Simulation summary

According to HSE06, Pr2PdO4 (I4/mmm, no. 139) (remark: 4f levels left out) has a computed band gap of 0.57 eV.

According to r2SCAN+U with 1 eV on Mo, the (001) surface of Mg3Mo7O24 (P21) (on: anion, u: Mo 1.0) has an adsorption energy of H on an anion of -2.05 eV.

According to the study of adsorption in HSE06+D4 (starting from r2SCAN's structures), the (001) surface of SrIn2O4 (Pnma) has an adsorption energy of CO by HSE06+D4 of -0.49 eV.

According to r2SCAN+rVV10, the (10-14) face of SrCdS2 (R-3m, no. 166) has a surface energy of 0.52 J/m².